With DFT (r2SCAN), we obtain for InAsO3 (space group R3m, no. 160) (remark: signs depend on the cell's orientation) a piezoelectric modulus d15 of -25.2 pC/N, a piezoelectric modulus d22 of 9.6 pC/N, a piezoelectric modulus d31 of -1.7 pC/N and a piezoelectric modulus d33 of 0.6 pC/N. Calculations on CrTbO3 (space group Pnma, no. 62) with r2SCAN+U yield a maximum phonon frequency of 711 1/cm, an average phonon frequency of 363 1/cm, a TD derived from the average phonon frequency of 697 K, a largest gap in the vibrational density of states (VDOS) of 89 1/cm, a zero-point energy of 67.5 meV per atom and a constant-volume specific heat capacity at 298 K of 0.366 J/g·K. With DFT (r2SCAN), we obtain for wurtzite MnSe (absolute temperature 300 K) a wavenumber below which vibrational modes carry 50% of the heat current of 38 1/cm and a wavenumber below which vibrational modes carry 90% of the heat current of 79 1/cm. With r2SCAN+U, we obtain for NiMgO3 (space group R-3, no. 148) a u_rms of Mg along c at 298 K of 0.070 Å, an rms displacement of Mg perpendicular to c at 298 K of 0.067 Å, a u_rms of Ni along c at 298 K of 0.052 Å, an rms displacement of Ni perpendicular to c at 298 K of 0.049 Å, a u_rms of O along c at 298 K of 0.068 Å and an rms displacement of O perpendicular to c at 298 K of 0.065 Å. Calculations on SrBa4Te5 (space group R-3m, no. 166) with r2SCAN with spin–orbit coupling yield a ratio of electrical conductivity to relaxation time at 900 K without doping of 0.00022 ×10¹⁸ per Ω m s. With r2SCAN with spin–orbit coupling, we obtain for electrons in Pd3Si (space group Pnma) (remark: The undoped crystal's own electrons and holes change the coefficient by 10 μV/K or more up to 10²¹ per cm³ at 300 K, up to 10²¹ at 600 K and up to 10²¹ at 900 K, and the second set's often at heavier doping and lower temperature too. Those values, of which some even have their sign reversed, hang on the overlap, and on giving electrons and holes the same relaxation time) a thermoelectric power at 900 K and a carrier density of 1e+18 cm⁻³ of 4 μV K⁻¹, a thermoelectric power at 900 K and a carrier density of 1e+19 cm⁻³ of 3 μV K⁻¹, a thermoelectric power at 900 K and a carrier density of 1e+20 cm⁻³ of 2 μV K⁻¹ and a thermoelectric power at 900 K and a carrier density of 1e+21 cm⁻³ of -6 μV K⁻¹. With r2SCAN with spin–orbit coupling, we obtain for ScAgS2 (space group P-3m1, no. 164) (remark: The undoped crystal's own electrons and holes change the coefficient by 10 μV/K or more up to 10¹⁸ per cm³ at 900 K, and the second set's often at heavier doping and lower temperature too. Those values hang on the gap, and on giving electrons and holes the same relaxation time. r2SCAN usually makes a gap too narrow. HSE06 gives these bands a gap of 1.91 eV) an undoped electrical conductivity over relaxation time along the a axis at 600 K of 5.2e-05 ×10¹⁸ per Ω m s, an undoped electrical conductivity over relaxation time along the a axis at 900 K of 0.0070 ×10¹⁸ per Ω m s, an undoped electrical conductivity over relaxation time along the c axis at 600 K of 4.8e-05 ×10¹⁸ per Ω m s and an undoped electrical conductivity over relaxation time along the c axis at 900 K of 0.0068 ×10¹⁸ per Ω m s. With r2SCAN+rVV10, we obtain for AlIn4AgTe8 (space group P-42m, no. 111) a calculated min. direct gap of 0.84 eV and a calculated Eg (with SOC) of 0.66 eV.